Calculated properties

Q: What does r2SCAN+D4 give for BiCu2SbSe4 (No. 31)?
A: The elastic shear modulus is 23 GPa and the Young's modulus is 59 GPa.

Q: What does DFT (r2SCAN) give for Au2MoO4 (No. 125)?
A: The calculated band gap is 1.03 eV.